DFT results

r²SCAN+rVV10 run on K₂SnCl₄F₂ (C2/m) finished: effective mass of electrons = 0.73 m0
DFT (r2SCAN) run on Ni₆Zn₂C (P4/mmm) finished: normalized volume derivative of the magnetic moment, (V/M)(dM/dV) = 4.95, B = 200 GPa